DFT results

## amorphous HfO2 film on a monolayer of WSe2, O atom (bonded to 1 H at 0.96 Å and 2 Hf at 2.13 Å; bonded to the added H; 1.6 Å into the amorphous HfO2 from the interface) at an O vacancy with added H (charge +3; 0.9 Å into the amorphous HfO2 from the interface) in a stack
PBEsol ΔSCF on HSE06+D3(BJ) geometries results
remark: atoms' shifts narrowly missed their lab check; one small model of the interface; includes a wider rearrangement of the stack; an unsure alignment; atoms move off their sites; the passivant doesn't stay bonded at the defect
core-level O 1s binding-energy shift (relative to the mean line inside the amorphous HfO2 without the defect): 1.94 eV
initial-state part of the O 1s shift (relative to the mean line inside the amorphous HfO2 without the defect): 1.24 eV
final-state (screening) part of the O 1s shift (relative to the mean line inside the amorphous HfO2 without the defect): 0.70 eV